DFT results

AM05 run on Ag9Ga2Sn16 (space group I4mm), middle pair (remark: doubtful: it includes the strain energy of another functional's geometry) finished: energy of the pair relative to the two isolated defects = -0.200 eV
GGA-PBEsol run on Sr6Y3CdAg5 (space group Pmc2_1), middle dopant–dopant configuration (remark: doubtful: the cell, or its vacuum, may be too small for this result) finished: energy of the pair relative to the two isolated defects = -0.055 eV